Q: What does DFT-r2SCAN give for CdBeO2 (Pna21)?
A: The total (electronic + ionic) dielectric constant is 10.2.

Q: What does r²SCAN+U and HSE06 give for SrTi3(BO3)4 (C2)?
A: The total (electronic + ionic) dielectric constant is 14.1.

Q: What does r²SCAN and r²SCAN+rVV10 give for KTlBr4 (Pnna)?
A: The total (electronic + ionic) dielectric constant is 7.0.

Q: What does r²SCAN+U+rVV10 and HSE06 give for MnSn2(BO3)2 (C2/m)?
A: The total (electronic + ionic) dielectric constant is 10.8.

Task: estimate the DFT-r2SCAN result for K2TiSi3O9 (R3).
Answer: total (electronic + ionic) dielectric constant 9.8

Q: What does r²SCAN+U and HSE06 give for vanadium(IV) oxide (VO2) (P-1)?
A: The total (electronic + ionic) dielectric constant is 11.3.
Measurements on VO2 (monoclinic, P21/c) find a static permittivity of 30 (low-temperature insulating phase, approximate).

Task: estimate the DFT-r2SCAN result for LaCuTeS (P21/c).
Answer: total (electronic + ionic) dielectric constant 22.1

Q: What does DFT-r2SCAN give for Rb2KHoF6 (P21/c)?
A: The total (electronic + ionic) dielectric constant is 7.6.